Simulation summary

We ran PET-OMat-S+D3(BJ) (machine-learned potential) on Y3Sc2In2N7 [No. 139] and found that its bulk modulus is 169 GPa.